Simulation summary

Ir3Si2 (P-6m2) was studied in r2SCAN, where its density equals 14.02 g/cm³, its energy above competing phases equals 498 meV/atom, its cohesive energy equals 6.32 eV/atom and its states at Fermi level equals 0.66 per eV per atom. In the lab, Ir3Si2 (hexagonal, P63/mmc) shows a density of 15.22 g/cm³.
delafossite AgScO2 (R-3m) was studied in r2SCAN, where its bulk modulus equals 137 GPa.
The (10-12) surface of GdZnIn (P63/mmc) was studied in r2SCAN, where its surface energy equals 1.00 J/m2.
the (100) Sr3GeO surface (Pnma) was studied in r²SCAN+rVV10, where its surface energy equals 0.75 J/m2.
SbAsSe3 (Pnma) (light: sun, lifetime: 1, gap: HSE06, bands: semilocal) was studied in a photovoltaic cell's simulation (drift-diffusion, with HSE06's gap and AMSET on r²SCAN's bands), where its cell efficiency in sunlight equals 6.73 %, its open-circuit voltage in sunlight equals 0.31 V, its short-circuit current per watt in sunlight equals 355 mA/W and its fill factor in sunlight equals 61 %.
MnPd3O8 (R-3m) was studied in r2SCAN, where its formation energy equals -0.81 eV/atom.
Within r²SCAN+rVV10, AlSi6As (R3m) is found to have a formation energy of 0.01 eV/atom.
Within PBEsol, Y3RuGe2 (Pnma) is found to have a shear modulus of 39 GPa and a Young's modulus of 101 GPa.
Within r²SCAN+rVV10, the (100) CdZnTe2 surface (P-4m2) is found to have a surface energy of 0.40 J/m2.
Sr6Co3RuO12 (R32) was studied in r²SCAN+U, where its shear modulus equals 71 GPa and its Young's modulus equals 179 GPa.
Within HSE06, RbK2Ag3Sb2 (R-3m) is found to have a theoretical least direct gap of 1.64 eV and a theoretical band gap with spin-orbit coupling of 1.50 eV.
Within r2SCAN, the (20-1) surface of Ca3Al2P4 (C2/c) is found to have a surface energy of 0.80 J/m2.